Calculated properties

Q: What does SevenNet-l3i5 (machine-learned potential) give for LiInSe2 [P-4m2] (remark: without LO-TO splitting)?
A: The maximum zone-center phonon frequency (no LO-TO splitting) is 323 cm^-1.

Q: What does r2SCAN meta-GGA give for tetragonal B2 N1 P1 [P-4m2] (ε_biax = -2.4% in the (001) plane)?
A: The hole effective mass mh* harmonically averaged over directions is 0.249 m0, the E_strain is 17.30 meV atom⁻¹ and the average in-plane stress (tensile positive) is -13.45 GPa.